Calculated properties

InGaN (In fraction 0.1875)–GaN heterointerface (substrate: GaN(0001)) / HSE06 + SOC / calculated second layer's gap 3.22 eV
tetragonal NbP(101)/rhombohedral Ba₃As₂O₈(0001) stack / r²SCAN+rVV10 with HSE06 band edges (remark: this method failed a lab check: a barrier's change between two metals on one substrate) / electron barrier 4.03 eV / hole barrier 2.24 eV
Ibam V6Si5(110) on Pnma Ca2Ge(100), fit 2 / r²SCAN+rVV10 (remark: this method failed a lab check: work of separation) / work of separation 1.78 J/m²
cubic VN(100)/cubic InP(100) / r²SCAN+rVV10 / shortest distance across 2.25 Å / interface dipole -0.456 eV
R-3 TiNb3O6(10-11) on P21/c Ba2TiO4(10-1) / r²SCAN+rVV10 with HSE06 band edges / valence offset (film less substrate) 2.45 eV / conduction offset (film less substrate) -1.96 eV
Imm2 SrSi6N8(010) on R-3m KHoS2(0001) / r²SCAN+rVV10 with HSE06 band edges (remark: 4f levels left out) / valence offset (film less substrate) -2.85 eV / conduction offset (film less substrate) -1.59 eV
face-centered cubic Pb(111)/cubic Rb₂SnCl₆(111) / r²SCAN+rVV10 (remark: this method failed a lab check: work of separation) / work of separation 0.291 J/m²
Sr on BAs(110) / r²SCAN with HSE06 band edges (remark: this method failed a lab check: a barrier's change between two contacts on one III–V crystal; this method failed a lab check: a barrier's change between two nitrides or other such compounds on Si or Ge) / electron barrier 1.40 eV / hole barrier 0.360 eV
I4/mmm CaO2(001) on F-43m AgI(100) / r²SCAN+rVV10 / work of separation 0.309 J/m² / shortest distance across 2.85 Å / interface dipole -0.258 eV
rhombohedral AlF₃(101̄4)/cubic Sc₂O₃(110) / r²SCAN+rVV10 / work of separation 1.83 J/m² / shortest distance across 1.80 Å / interface dipole 4.89 eV
CsCl-type HoMg(111)/TiSi₂(001) [Fddd], coincidence cell 3 / r²SCAN+rVV10 / work of separation 2.80 J/m² / shortest distance across 2.62 Å / contact potential -0.707 eV
trigonal Ta₂C(011̄1)/monoclinic PrNbO₄(010) / r²SCAN+rVV10 (remark: this method failed a lab check: work of separation) / work of separation 1.55 J/m²
face-centered cubic Ag(111)/triclinic Bi₄O₇(110) / r²SCAN+rVV10 (remark: this method failed a lab check: work of separation) / work of separation 0.720 J/m²
Yb on InGaP2(110) / r²SCAN with HSE06 band edges (remark: this method failed a lab check: a barrier's change between two contacts on one III–V crystal; this method failed a lab check: a barrier's change between two nitrides or other such compounds on Si or Ge) / electron barrier 0.604 eV / hole barrier 1.13 eV
P42/mnm FeF2(001) on P-4m2 CdZnTe2(001) [zincblende (100)] / r²SCAN+rVV10 with HSE06 band edges / valence offset (film less substrate) -0.633 eV / conduction offset (film less substrate) 1.55 eV
tetragonal YSi₂(101)/tetragonal Cu₂ZnGeS₄(110) / r²SCAN+rVV10 / shortest distance across 2.26 Å / interface dipole -1.66 eV
cubic Ir(110)/orthorhombic V₆Si₅(011) / r²SCAN+rVV10 / work of separation 5.89 J/m² / shortest distance across 2.32 Å / contact potential 1.09 eV
Pnma LaYO3(100) on Ia-3 Dy2O3(110) / r²SCAN+rVV10 with HSE06 band edges (remark: 4f levels left out) / valence offset (film less substrate) 0.0366 eV / conduction offset (film less substrate) 0.901 eV
cubic CaF₂(110)/cubic pyrochlore Ca₂Nb₂O₇(110) heterostructure / r²SCAN+rVV10 with HSE06 band edges / valence offset (film less substrate) -3.59 eV / conduction offset (film less substrate) 2.98 eV
D88 Ti₅Si₃(101̄0)/cubic YSb(100) / r²SCAN+rVV10 / work of separation 2.28 J/m² / shortest distance across 2.66 Å / contact potential -0.460 eV
Ia-3 Y2O3(110) on Pnma YAlO3(100), fit 2 / r²SCAN+rVV10 / work of separation 1.81 J/m² / shortest distance across 2.20 Å / interface dipole -1.31 eV
face-centered cubic Pt(110)/tetragonal SrAu₂O₄(110) stack / r²SCAN+rVV10 with HSE06 band edges (remark: this method failed a lab check: a barrier's change between two metals on one substrate) / electron barrier 1.39 eV / hole barrier 1.74 eV
CF on Mo0.25W0.75Te2 / r²SCAN+rVV10 / binding energy 14.9 meV/Å² / spacing 3.33 Å
Fd-3m Si(100) on Fm-3m NaBr(100) / r²SCAN+rVV10 with HSE06 band edges / valence offset (film less substrate) 3.08 eV / conduction offset (film less substrate) -1.14 eV